Simulation summary

- PtUO4 (No. 12), temperature: 600, doping: 20: a constant relaxation time in r²SCAN with spin-orbit coupling Seebeck coefficient at 600 K and an electron concentration of 10²⁰ cm⁻³ in the constant relaxation time approximation -441 uV/K, p-type Seebeck coefficient S (CRTA, p = 10²⁰ cm⁻³, T = 600 K) 363 uV/K
- Cs2CaH4 (No. 139), temperature: 600, bands: hse06, doping: 20: Boltzmann transport at a constant relaxation time (r²SCAN's bands fitted to HSE06's, with spin-orbit coupling) Seebeck coefficient at 600 K and an electron concentration of 10²⁰ cm⁻³ in the constant relaxation time approximation -250 uV/K, conductivity effective mass at an electron concentration of 10²⁰ cm⁻³ and 600 K 0.71 m_e, Fermi surface complexity factor at 600 K for an electron concentration of 10²⁰ cm⁻³ 3.3, doping-optimized n-type power factor at 600 K for a 10 fs scattering time 29.3 μW/(cm K²), doping-optimised n-type power factor along the most favourable axis at 600 K for a 10 fs scattering time 43.8 μW/(cm K²), ratio of the maximum n-type power factor along the best axis to the worst-axis power factor at the same carrier concentration and 600 K 90.4
- tetradymite-type Sb2Te2Se (R-3m), temperature: 600, doping: 20: a constant relaxation time in r²SCAN with spin-orbit coupling Seebeck coefficient at 600 K and an electron concentration of 10²⁰ cm⁻³ in the constant relaxation time approximation -143 uV/K, p-type Seebeck coefficient S (CRTA, p = 10²⁰ cm⁻³, T = 600 K) 192 uV/K
- LuCuTe2 (No. 62), temperature: 600, bands: hse06, doping: 20: Boltzmann transport at a constant relaxation time (r²SCAN's bands fitted to HSE06's, with spin-orbit coupling) Seebeck coefficient at 600 K and an electron concentration of 10²⁰ cm⁻³ in the constant relaxation time approximation -225 uV/K, conductivity effective mass at an electron concentration of 10²⁰ cm⁻³ and 600 K 0.46 m_e, Fermi surface complexity factor at 600 K for an electron concentration of 10²⁰ cm⁻³ 4.6, doping-optimized n-type power factor at 600 K for a 10 fs scattering time 43.1 μW/(cm K²), doping-optimised n-type power factor along the most favourable axis at 600 K for a 10 fs scattering time 70.9 μW/(cm K²), ratio of the maximum n-type power factor along the best axis to the worst-axis power factor at the same carrier concentration and 600 K 22.2